Relaxed structures from a DFT study of Hf at the Σ13 (320)[001] symmetric tilt grain boundary in fcc Cu

They can include metastable forms and reference structures, such as a clean host or a free molecule. Learned potentials proposed many of the starting structures, and made any amorphous part.

A periodic cell (Cu149Hf), relaxed in r2SCAN with the first 24 atoms held:
150
Lattice="5.3635 6.4461 0 -5.3635 6.4461 0 0 0 25.2424" pbc="T T T"
Cu -1.787 2.502 0
Cu 1.788 2.502 0
Cu -3.575 6.273 0
Cu 0 6.273 0
Cu 3.576 6.273 0
Cu 0 8.948 0
Cu -1.787 4.928 1.133
Cu 1.788 4.928 1.133
Cu 0 11.374 1.133
Cu 0 1.008 1.271
Cu -1.787 7.453 1.271
Cu 1.788 7.454 1.271
Cu 0 3.432 1.736
Cu -1.787 9.878 1.736
Cu 1.788 9.878 1.736
Cu 0 3.432 23.506
Cu -1.787 9.878 23.506
Cu 1.788 9.878 23.506
Cu 0 1.008 23.971
Cu -1.787 7.453 23.971
Cu 1.788 7.454 23.971
Cu -1.787 4.928 24.109
Cu 1.788 4.928 24.109
Cu 0 11.374 24.109
Cu -3.576 5.963 2.445
Cu 0 5.963 2.444
Cu 3.577 5.964 2.444
Cu -3.576 8.463 2.711
Cu -0.001 8.463 2.714
Cu 3.577 8.464 2.713
Cu -1.786 4.447 3.433
Cu 1.79 4.449 3.435
Cu -0.001 10.893 3.433
Cu 0.002 0.535 3.809
Cu -1.789 6.98 3.809
Cu 1.788 6.982 3.805
Cu 0.005 2.986 4.275
Cu -1.791 9.431 4.276
Cu 1.788 9.435 4.269
Cu -3.575 5.476 4.874
Cu 0.001 5.479 4.87
Cu 3.577 5.478 4.87
Cu -3.576 7.972 5.258
Cu -0.001 7.975 5.254
Cu 3.578 7.975 5.254
Cu -1.78 3.989 5.838
Cu 1.788 3.995 5.846
Cu -0.006 10.436 5.839
Cu -0.001 0.036 6.302
Cu -1.785 6.482 6.302
Cu 1.788 6.491 6.294
Cu 1.789 8.98 6.737
Cu 0.009 2.526 6.755
Cu -1.796 8.972 6.755
Cu -3.574 4.99 7.333
Cu 0.009 4.998 7.337
Cu 3.568 4.999 7.336
Cu -3.575 7.48 7.739
Cu -0.007 7.502 7.732
Cu 3.582 7.502 7.732
Cu -1.775 3.541 8.289
Cu 1.789 3.524 8.32
Cu -0.012 9.988 8.289
Cu -1.786 5.989 8.791
Cu 1.789 6.022 8.769
Cu -0.001 12.435 8.79
Cu 0.011 2.068 9.187
Cu -1.798 8.513 9.187
Cu 1.788 8.527 9.175
Cu 0.074 4.543 9.848
Cu 3.503 4.542 9.849
Cu -3.575 4.505 9.868
Cu -3.576 7.008 10.188
Cu 0.034 7.005 10.19
Cu 3.544 7.004 10.189
Cu -1.693 3.168 10.742
Cu -0.093 9.614 10.743
Cu 1.788 3.017 10.915
Cu -1.785 5.538 11.314
Cu -0.001 11.983 11.315
Cu 1.789 5.461 11.36
Cu -0.082 1.568 11.518
Cu -1.706 8.015 11.518
Hf 1.788 8.229 11.798
Cu 1.789 10.731 12.523
Cu -0.096 3.882 12.617
Cu -3.574 6.838 12.644
Cu -1.692 10.327 12.619
Cu -0.028 6.464 12.701
Cu 3.605 6.465 12.7
Cu -0.106 1.513 13.803
Cu -1.678 7.959 13.803
Cu 1.787 5.105 13.856
Cu -1.874 5.395 13.93
Cu 0.087 11.842 13.93
Cu -2.065 2.898 14.133
Cu 1.788 7.417 14.087
Cu 0.28 9.344 14.141
Cu 1.79 2.818 14.394
Cu -3.574 6.868 15.096
Cu -0.121 6.739 15.183
Cu 3.698 6.741 15.182
Cu -0.097 4.233 15.278
Cu -1.689 10.681 15.279
Cu -3.574 4.351 15.434
Cu 0.005 1.891 16.124
Cu -1.79 8.337 16.124
Cu 1.789 8.371 16.158
Cu 1.789 5.809 16.399
Cu -1.846 5.804 16.514
Cu 0.06 12.251 16.514
Cu -1.783 3.362 16.935
Cu 1.789 3.389 16.892
Cu -0.004 9.809 16.935
Cu -0.003 7.341 17.555
Cu 3.58 7.341 17.555
Cu -3.575 7.351 17.559
Cu 0.004 4.853 17.865
Cu 3.573 4.853 17.865
Cu -3.575 4.832 17.952
Cu 0.006 2.41 18.512
Cu 1.789 8.848 18.537
Cu -1.792 8.856 18.512
Cu 1.789 6.359 18.937
Cu -1.787 6.369 18.973
Cu 0.001 12.816 18.972
Cu -1.773 3.888 19.408
Cu 1.788 3.891 19.382
Cu -0.014 10.334 19.408
Cu -3.575 7.887 20.015
Cu -0.002 7.886 20.011
Cu 3.579 7.886 20.011
Cu -3.576 5.392 20.385
Cu 0.007 5.392 20.362
Cu 3.569 5.393 20.362
Cu 0.006 2.921 20.976
Cu -1.793 9.367 20.976
Cu 1.788 9.372 20.982
Cu -0.002 0.476 21.447
Cu -1.785 6.922 21.446
Cu 1.788 6.923 21.432
Cu -1.782 4.4 21.813
Cu 1.788 4.401 21.807
Cu -0.007 10.847 21.813
Cu -3.575 8.434 22.543
Cu 0 8.434 22.538
Cu 3.576 8.434 22.538
Cu -3.575 5.937 22.799
Cu 0.004 5.938 22.792
Cu 3.572 5.938 22.793

A slab (Cu149Hf), relaxed in r2SCAN with the first 24 atoms held:
150
Lattice="5.3635 6.4461 0 -5.3635 6.4461 0 0 0 37.28" pbc="T T F"
Cu 0.001 3.443 16.398
Cu -1.787 9.889 16.398
Cu 1.788 9.889 16.398
Cu 0.001 1.024 16.873
Cu -1.787 7.47 16.873
Cu 1.788 7.47 16.873
Cu -1.787 4.942 17.011
Cu 1.788 4.942 17.011
Cu 0.001 11.388 17.011
Cu -1.787 2.52 18.138
Cu 1.788 2.519 18.138
Cu -3.575 6.287 18.144
Cu 0.001 6.287 18.144
Cu 3.576 6.287 18.144
Cu 0.001 8.966 18.138
Cu -1.787 4.937 19.281
Cu 1.788 4.937 19.281
Cu 0.001 11.383 19.281
Cu 0.001 1.023 19.424
Cu -1.787 7.469 19.424
Cu 1.788 7.469 19.424
Cu 0.001 3.444 19.907
Cu -1.787 9.89 19.907
Cu 1.788 9.89 19.907
Cu -1.698 8.127 6.419
Cu 1.701 8.127 6.419
Cu 0.001 1.41 6.496
Cu 0.001 11.886 6.66
Cu -1.627 5.572 6.828
Cu 1.63 5.572 6.829
Cu -1.688 3.022 7.255
Cu 1.69 3.022 7.255
Cu 0.002 9.562 7.414
Cu -3.44 6.999 7.661
Cu 3.442 7 7.662
Cu 0.001 7.076 7.833
Cu -3.442 4.473 8.078
Cu 3.444 4.472 8.078
Cu 0.001 4.553 8.291
Cu 0.002 2.113 8.827
Cu -1.814 8.51 8.83
Cu 1.816 8.512 8.83
Hf 0 12.401 9.142
Cu -1.804 5.999 9.309
Cu 1.806 5.999 9.309
Cu -1.785 3.523 9.793
Cu 1.787 3.524 9.792
Cu -0.001 9.879 9.852
Cu 0.001 7.434 10.332
Cu -3.541 7.499 10.336
Cu 3.542 7.498 10.336
Cu -3.536 4.949 10.796
Cu 3.537 4.949 10.797
Cu 0.001 4.97 10.79
Cu 0.001 2.478 11.31
Cu -1.781 8.945 11.343
Cu 1.782 8.946 11.342
Cu 0.001 0.013 11.828
Cu -1.785 6.462 11.819
Cu 1.786 6.462 11.819
Cu -1.764 3.952 12.289
Cu 1.766 3.952 12.289
Cu 0.001 10.432 12.283
Cu -3.575 7.951 12.846
Cu 0.001 7.952 12.839
Cu 3.577 7.952 12.847
Cu -3.564 5.464 13.261
Cu 0.001 5.46 13.257
Cu 3.566 5.464 13.261
Cu 0.001 2.962 13.842
Cu -1.786 9.42 13.832
Cu 1.788 9.421 13.832
Cu 0.001 0.526 14.331
Cu -1.784 6.976 14.319
Cu 1.785 6.976 14.319
Cu -1.785 4.44 14.702
Cu 1.787 4.44 14.703
Cu 0.001 10.888 14.698
Cu -3.572 8.461 15.409
Cu 0 8.466 15.406
Cu 3.572 8.461 15.409
Cu -3.574 5.965 15.689
Cu 0 5.968 15.69
Cu 3.575 5.965 15.69
Cu -3.575 5.969 20.594
Cu 0 5.969 20.596
Cu 3.576 5.968 20.594
Cu -3.575 8.464 20.884
Cu 0 8.464 20.885
Cu 3.576 8.463 20.884
Cu -1.786 4.443 21.593
Cu 1.788 4.443 21.593
Cu 0.001 10.89 21.595
Cu 0.001 0.528 21.974
Cu -1.787 6.974 21.973
Cu 1.789 6.975 21.972
Cu 0.001 2.974 22.46
Cu -1.787 9.421 22.46
Cu 1.789 9.421 22.459
Cu -3.574 5.465 23.027
Cu 0.002 5.465 23.028
Cu 3.577 5.465 23.027
Cu -3.574 7.954 23.445
Cu 0.002 7.954 23.444
Cu 3.578 7.954 23.445
Cu -1.786 3.967 24.017
Cu 1.789 3.967 24.017
Cu 0.001 10.413 24.017
Cu 0.001 0.016 24.47
Cu -1.787 6.463 24.47
Cu 1.789 6.463 24.47
Cu 0.001 2.49 24.96
Cu -1.787 8.936 24.96
Cu 1.789 8.936 24.96
Cu -3.574 4.968 25.486
Cu 0.001 4.969 25.488
Cu 3.577 4.968 25.486
Cu -3.574 7.457 25.947
Cu 0.001 7.457 25.947
Cu 3.577 7.457 25.947
Cu -1.786 3.481 26.483
Cu 1.79 3.481 26.484
Cu 0.001 9.928 26.484
Cu -1.786 5.966 26.954
Cu 1.79 5.966 26.954
Cu 0.002 12.412 26.955
Cu 0.002 2.007 27.443
Cu -1.786 8.454 27.443
Cu 1.79 8.454 27.443
Cu -3.574 4.479 27.951
Cu 0.002 4.478 27.951
Cu 3.578 4.479 27.951
Cu -3.573 6.976 28.417
Cu 0.002 6.976 28.417
Cu 3.578 6.976 28.418
Cu -1.785 2.979 29.001
Cu 1.791 2.979 29.001
Cu 0.003 9.425 29.001
Cu -1.786 5.465 29.465
Cu 1.791 5.465 29.465
Cu 0.002 11.911 29.466
Cu 0.003 1.512 29.917
Cu -1.786 7.959 29.917
Cu 1.79 7.958 29.917
Cu 0.003 3.995 30.354
Cu -1.785 10.441 30.354
Cu 1.79 10.441 30.354
Cu -3.574 6.474 30.774
Cu 0.002 6.474 30.773
Cu 3.578 6.474 30.774

A slab (Cu149Hf), relaxed in r2SCAN with the first 24 atoms held:
150
Lattice="5.3635 6.4461 0 -5.3635 6.4461 0 0 0 37.28" pbc="T T F"
Cu 0.001 3.443 16.398
Cu -1.787 9.889 16.398
Cu 1.788 9.889 16.398
Cu 0.001 1.024 16.873
Cu -1.787 7.47 16.873
Cu 1.788 7.47 16.873
Cu -1.787 4.942 17.011
Cu 1.788 4.942 17.011
Cu 0.001 11.388 17.011
Cu -1.787 2.52 18.138
Cu 1.788 2.519 18.138
Cu -3.575 6.287 18.144
Cu 0.001 6.287 18.144
Cu 3.576 6.287 18.144
Cu 0.001 8.966 18.138
Cu -1.787 4.937 19.281
Cu 1.788 4.937 19.281
Cu 0.001 11.383 19.281
Cu 0.001 1.023 19.424
Cu -1.787 7.469 19.424
Cu 1.788 7.469 19.424
Cu 0.001 3.444 19.907
Cu -1.787 9.89 19.907
Cu 1.788 9.89 19.907
Cu 0.002 1.497 6.508
Cu -1.785 7.944 6.509
Cu 1.79 7.944 6.508
Cu -1.785 5.476 6.939
Cu 1.79 5.476 6.938
Cu 0.002 11.922 6.938
Cu -1.786 2.987 7.359
Cu 1.79 2.987 7.359
Cu 0.003 9.434 7.359
Cu -3.573 6.945 7.828
Cu 0.002 6.946 7.829
Cu 3.578 6.945 7.828
Cu -3.573 4.457 8.282
Cu 0.002 4.457 8.282
Cu 3.578 4.457 8.281
Cu 0.002 2.007 8.865
Cu -1.786 8.453 8.865
Cu 1.79 8.453 8.865
Cu -1.786 5.963 9.347
Cu 1.79 5.962 9.347
Cu 0.002 12.408 9.346
Cu -1.786 3.486 9.824
Cu 1.79 3.486 9.824
Cu 0.002 9.932 9.824
Cu 3.577 7.45 10.346
Cu -3.574 7.45 10.346
Cu 0.001 7.45 10.347
Cu -3.574 4.964 10.797
Cu 0.002 4.964 10.797
Cu 3.577 4.963 10.797
Cu 0.001 2.488 11.332
Cu -1.787 8.934 11.332
Cu 1.79 8.934 11.332
Cu 0.001 0.013 11.824
Cu -1.787 6.46 11.824
Cu 1.79 6.46 11.824
Cu -1.787 3.964 12.284
Cu 1.789 3.964 12.284
Cu 0.001 10.409 12.285
Cu -3.575 7.951 12.849
Cu 0.001 7.95 12.85
Cu 3.577 7.951 12.849
Cu -3.575 5.461 13.259
Cu 0.001 5.461 13.259
Cu 3.577 5.461 13.259
Cu 0.001 2.972 13.833
Cu -1.787 9.418 13.833
Cu 1.79 9.418 13.833
Cu 0.001 0.526 14.32
Cu -1.787 6.973 14.321
Cu 1.79 6.973 14.321
Cu -1.786 4.44 14.703
Cu 1.789 4.44 14.704
Cu 0.002 10.886 14.704
Cu -3.575 8.463 15.41
Cu 0.001 8.463 15.409
Cu 3.576 8.463 15.411
Cu -3.575 5.967 15.692
Cu 0.001 5.968 15.691
Cu 3.577 5.967 15.692
Cu -3.577 5.97 20.596
Cu 0.001 5.969 20.598
Cu 3.578 5.97 20.595
Cu -3.578 8.463 20.88
Cu 0 8.466 20.871
Cu 3.579 8.462 20.88
Cu -1.789 4.444 21.595
Cu 1.79 4.444 21.594
Cu 0.001 10.885 21.594
Cu 0.001 0.528 21.976
Cu -1.79 6.972 21.975
Cu 1.791 6.971 21.975
Cu 0.001 2.979 22.46
Cu -1.794 9.416 22.457
Cu 1.796 9.415 22.456
Cu -3.579 5.461 23.026
Cu 0.001 5.465 23.036
Cu 3.581 5.461 23.026
Cu -3.581 7.956 23.443
Cu 0.002 7.957 23.416
Cu 3.583 7.957 23.443
Cu -1.783 3.969 24.02
Cu 1.786 3.969 24.02
Cu 0.001 10.394 24.009
Cu 0.001 0.012 24.477
Cu -1.804 6.465 24.466
Cu 1.806 6.465 24.466
Cu 0.001 2.493 24.966
Cu -1.792 8.937 24.958
Cu 1.795 8.936 24.957
Cu -3.604 4.951 25.481
Cu 0.001 4.994 25.502
Cu 3.606 4.951 25.48
Cu 0.001 7.461 25.904
Cu -3.585 7.461 25.953
Cu 3.587 7.46 25.953
Cu -1.773 3.496 26.482
Cu 1.775 3.497 26.482
Cu 0.001 9.914 26.516
Cu -1.844 5.951 26.947
Cu 1.846 5.95 26.948
Cu 0.002 12.415 26.971
Cu -1.83 8.506 27.439
Cu 1.832 8.506 27.439
Cu 0.001 1.986 27.457
Cu 0 4.411 27.957
Cu -3.577 4.513 27.991
Cu 3.58 4.512 27.99
Cu -3.546 7.025 28.467
Hf 0.001 6.957 28.545
Cu 3.549 7.025 28.467
Cu -1.822 3.038 29.053
Cu 1.825 3.038 29.054
Cu 0.003 9.509 29.053
Cu 0.002 12.003 29.458
Cu -1.885 5.475 29.636
Cu 1.888 5.475 29.634
Cu 0.001 1.625 29.937
Cu -1.842 8.034 30.104
Cu 1.845 8.034 30.104
Cu 0.002 4.102 30.365
Cu -1.69 10.49 30.461
Cu 1.694 10.491 30.462
Cu -3.681 6.547 30.857
Cu 3.684 6.545 30.857
Cu 0.002 6.536 31.02

A slab (Cu149Hf), relaxed in r2SCAN with the first 24 atoms held:
150
Lattice="5.3635 6.4461 0 -5.3635 6.4461 0 0 0 37.28" pbc="T T F"
Cu 0.001 3.443 16.398
Cu -1.787 9.889 16.398
Cu 1.788 9.889 16.398
Cu 0.001 1.024 16.873
Cu -1.787 7.47 16.873
Cu 1.788 7.47 16.873
Cu -1.787 4.942 17.011
Cu 1.788 4.942 17.011
Cu 0.001 11.388 17.011
Cu -1.787 2.52 18.138
Cu 1.788 2.519 18.138
Cu -3.575 6.287 18.144
Cu 0.001 6.287 18.144
Cu 3.576 6.287 18.144
Cu 0.001 8.966 18.138
Cu -1.787 4.937 19.281
Cu 1.788 4.937 19.281
Cu 0.001 11.383 19.281
Cu 0.001 1.023 19.424
Cu -1.787 7.469 19.424
Cu 1.788 7.469 19.424
Cu 0.001 3.444 19.907
Cu -1.787 9.89 19.907
Cu 1.788 9.89 19.907
Cu 0.003 1.5 6.507
Cu -1.785 7.946 6.507
Cu 1.791 7.946 6.507
Cu -1.785 5.477 6.937
Cu 1.79 5.477 6.936
Cu 0.003 11.923 6.937
Cu -1.785 2.989 7.357
Cu 1.79 2.989 7.357
Cu 0.003 9.435 7.357
Cu -3.573 6.947 7.827
Cu 0.002 6.947 7.827
Cu 3.578 6.947 7.827
Cu -3.573 4.459 8.28
Cu 0.002 4.459 8.28
Cu 3.578 4.458 8.28
Cu 0.002 2.008 8.865
Cu -1.785 8.454 8.864
Cu 1.79 8.454 8.864
Cu -1.785 5.963 9.345
Cu 1.79 5.963 9.345
Cu 0.002 12.41 9.346
Cu -1.786 3.487 9.823
Cu 1.789 3.487 9.823
Cu 0.002 9.934 9.824
Cu -3.574 7.451 10.345
Cu 0.002 7.451 10.346
Cu 3.577 7.451 10.345
Cu -3.574 4.965 10.796
Cu 0.002 4.965 10.797
Cu 3.577 4.965 10.796
Cu 0.001 2.488 11.333
Cu -1.786 8.935 11.331
Cu 1.789 8.935 11.332
Cu 0.001 0.014 11.823
Cu -1.786 6.46 11.823
Cu 1.789 6.46 11.823
Cu -1.787 3.964 12.284
Cu 1.789 3.964 12.284
Cu 0.001 10.411 12.284
Cu -3.574 7.952 12.849
Cu 0.001 7.951 12.849
Cu 3.576 7.952 12.849
Cu -3.574 5.462 13.258
Cu 0.001 5.461 13.259
Cu 3.577 5.462 13.258
Cu 0.001 2.972 13.833
Cu -1.786 9.418 13.832
Cu 1.789 9.418 13.832
Cu 0.001 0.528 14.319
Cu -1.786 6.973 14.32
Cu 1.789 6.973 14.32
Cu -1.787 4.44 14.703
Cu 1.79 4.441 14.703
Cu 0.002 10.887 14.704
Cu -3.574 8.464 15.41
Cu 0.001 8.463 15.411
Cu 3.576 8.464 15.41
Cu -3.575 5.968 15.691
Cu 0.001 5.967 15.692
Cu 3.577 5.968 15.691
Cu -3.576 5.968 20.595
Cu 0.001 5.97 20.597
Cu 3.578 5.968 20.595
Cu -3.575 8.464 20.883
Cu 0.001 8.462 20.882
Cu 3.576 8.464 20.883
Cu -1.787 4.44 21.592
Cu 1.788 4.441 21.592
Cu 0 10.887 21.591
Cu 0.001 0.527 21.978
Cu -1.791 6.973 21.974
Cu 1.792 6.973 21.974
Cu 0.001 2.975 22.458
Cu -1.784 9.417 22.463
Cu 1.786 9.417 22.464
Cu -3.574 5.459 23.023
Cu 0.001 5.466 23.026
Cu 3.576 5.46 23.024
Cu -3.577 7.956 23.443
Cu 0.001 7.951 23.444
Cu 3.58 7.955 23.443
Cu -1.787 3.969 24.013
Cu 1.789 3.969 24.013
Cu 0.001 10.408 24.019
Cu 0.001 0.005 24.466
Cu -1.793 6.463 24.47
Cu 1.796 6.463 24.471
Cu 0.001 2.497 24.958
Cu -1.795 8.936 24.967
Cu 1.798 8.936 24.967
Cu -3.585 4.961 25.488
Cu 0.001 4.981 25.485
Cu 3.587 4.961 25.488
Cu -3.601 7.453 25.939
Cu 0.001 7.473 25.932
Cu 3.604 7.453 25.939
Cu -1.787 3.497 26.479
Cu 1.79 3.497 26.479
Cu 0.001 9.908 26.526
Cu -1.815 5.985 26.943
Cu 1.817 5.986 26.943
Cu 0.002 12.393 26.971
Cu 0.002 2.016 27.44
Cu -1.832 8.447 27.463
Cu 1.835 8.447 27.463
Cu 0.001 4.499 27.932
Cu -3.555 4.507 27.982
Cu 3.559 4.507 27.983
Cu 0.001 6.925 28.322
Cu -3.618 7.001 28.449
Cu 3.621 7 28.45
Cu -1.731 3.066 28.986
Cu 1.734 3.066 28.986
Hf 0.003 9.345 29.278
Cu -1.788 5.603 29.489
Cu 1.792 5.604 29.489
Cu 0.003 11.944 29.493
Cu 0.001 1.605 29.973
Cu -2.076 8.006 30.101
Cu 2.082 8.006 30.104
Cu 0.001 4.162 30.37
Cu -3.355 4.047 30.512
Cu 3.359 4.045 30.512
Cu 0.001 6.808 30.716
Cu -3.714 6.432 30.894
Cu 3.719 6.429 30.894

A slab (Cu149Hf), relaxed in r2SCAN with the first 24 atoms held:
150
Lattice="5.3635 6.4461 0 -5.3635 6.4461 0 0 0 37.28" pbc="T T F"
Cu 0.001 3.443 16.398
Cu -1.787 9.889 16.398
Cu 1.788 9.889 16.398
Cu 0.001 1.024 16.873
Cu -1.787 7.47 16.873
Cu 1.788 7.47 16.873
Cu -1.787 4.942 17.011
Cu 1.788 4.942 17.011
Cu 0.001 11.388 17.011
Cu -1.787 2.52 18.138
Cu 1.788 2.519 18.138
Cu -3.575 6.287 18.144
Cu 0.001 6.287 18.144
Cu 3.576 6.287 18.144
Cu 0.001 8.966 18.138
Cu -1.787 4.937 19.281
Cu 1.788 4.937 19.281
Cu 0.001 11.383 19.281
Cu 0.001 1.023 19.424
Cu -1.787 7.469 19.424
Cu 1.788 7.469 19.424
Cu 0.001 3.444 19.907
Cu -1.787 9.89 19.907
Cu 1.788 9.89 19.907
Cu 0.002 1.497 6.51
Cu -1.785 7.943 6.509
Cu 1.79 7.943 6.509
Cu -1.786 5.475 6.939
Cu 1.79 5.475 6.939
Cu 0.002 11.921 6.939
Cu -1.786 2.987 7.359
Cu 1.79 2.987 7.36
Cu 0.002 9.433 7.359
Cu -3.573 6.944 7.829
Cu 0.002 6.945 7.828
Cu 3.577 6.945 7.828
Cu -3.573 4.456 8.281
Cu 0.002 4.456 8.282
Cu 3.578 4.457 8.281
Cu 0.002 2.006 8.866
Cu -1.786 8.452 8.865
Cu 1.79 8.452 8.865
Cu -1.786 5.962 9.347
Cu 1.79 5.962 9.347
Cu 0.002 12.408 9.347
Cu -1.786 3.485 9.824
Cu 1.79 3.485 9.824
Cu 0.002 9.931 9.824
Cu -3.574 7.449 10.347
Cu 0.002 7.449 10.346
Cu 3.577 7.449 10.346
Cu -3.574 4.963 10.796
Cu 0.001 4.963 10.797
Cu 3.577 4.963 10.797
Cu 0.001 2.487 11.332
Cu -1.786 8.933 11.332
Cu 1.789 8.933 11.332
Cu 0.001 0.013 11.824
Cu -1.786 6.459 11.824
Cu 1.789 6.459 11.824
Cu -1.787 3.963 12.284
Cu 1.789 3.963 12.284
Cu 0.001 10.409 12.284
Cu -3.574 7.951 12.85
Cu 0.001 7.951 12.849
Cu 3.577 7.951 12.849
Cu -3.574 5.461 13.257
Cu 0.001 5.461 13.259
Cu 3.577 5.461 13.259
Cu 0.001 2.972 13.833
Cu -1.786 9.418 13.833
Cu 1.789 9.418 13.833
Cu 0.001 0.527 14.32
Cu -1.787 6.973 14.32
Cu 1.789 6.973 14.32
Cu -1.787 4.44 14.704
Cu 1.789 4.441 14.703
Cu 0.002 10.886 14.704
Cu -3.575 8.464 15.411
Cu 0.001 8.463 15.41
Cu 3.576 8.463 15.411
Cu -3.575 5.968 15.691
Cu 0.001 5.968 15.691
Cu 3.577 5.968 15.691
Cu -3.575 5.97 20.593
Cu 0.001 5.97 20.596
Cu 3.576 5.97 20.595
Cu -3.575 8.464 20.88
Cu 0 8.464 20.882
Cu 3.577 8.464 20.882
Cu -1.785 4.443 21.592
Cu 1.789 4.442 21.592
Cu -0.001 10.888 21.592
Cu 0.001 0.528 21.975
Cu -1.788 6.974 21.976
Cu 1.789 6.975 21.976
Cu 0.003 2.975 22.46
Cu -1.789 9.421 22.46
Cu 1.789 9.421 22.459
Cu -3.574 5.465 23.021
Cu 0.004 5.464 23.026
Cu 3.575 5.464 23.026
Cu -3.574 7.955 23.441
Cu -0.001 7.955 23.439
Cu 3.58 7.955 23.439
Cu -1.784 3.966 24.013
Cu 1.789 3.968 24.02
Cu 0 10.412 24.013
Cu -0.001 0.011 24.472
Cu -1.785 6.457 24.471
Cu 1.789 6.464 24.471
Cu 0.002 2.489 24.962
Cu -1.787 8.935 24.962
Cu 1.789 8.935 24.955
Cu -3.574 4.964 25.48
Cu 0.003 4.968 25.489
Cu 3.575 4.968 25.489
Cu -3.575 7.447 25.931
Cu 0.001 7.454 25.94
Cu 3.578 7.454 25.94
Cu -1.785 3.488 26.476
Cu 1.79 3.474 26.495
Cu 0 9.934 26.475
Cu -1.792 5.963 26.964
Cu 1.789 5.959 26.961
Cu 0.008 12.409 26.964
Cu 0.011 2.003 27.436
Cu -1.796 8.449 27.435
Cu 1.79 8.463 27.424
Cu -3.574 4.485 27.996
Cu 0.005 4.477 27.956
Cu 3.575 4.478 27.956
Cu -3.573 6.993 28.411
Cu 0.008 6.976 28.395
Cu 3.571 6.976 28.395
Cu -1.794 2.986 28.976
Cu 1.791 2.968 29.047
Cu 0.01 9.431 28.975
Cu 1.79 5.423 29.472
Cu -1.784 5.507 29.496
Cu 0.001 11.954 29.495
Cu -0.05 1.542 29.924
Cu 1.79 7.901 29.9
Cu -1.734 7.988 29.924
Cu -0.056 4.005 30.375
Cu -1.725 10.452 30.376
Hf 1.788 10.414 30.632
Cu 0.026 6.484 30.786
Cu 3.554 6.484 30.785
Cu -3.574 6.633 30.796
